When rhombohedral Mo3S4 [R-3, No. 148] is calculated with r²SCAN, the formation energy per atom is -0.80 eV/atom. When cubic CsVBr6 [F-43m, No. 216] is calculated with HSEsol, the strong optical absorption onset E_onset at 10 μm⁻¹ is 1.824 eV, the optical reflectivity at a wavelength of 589 nm is 39.01 %, the refractive index at 589 nm is 2.812, the k (589 nm) is 1.978, the refractive index at 193 nm is 0.641 and the k (193 nm) is 0.874.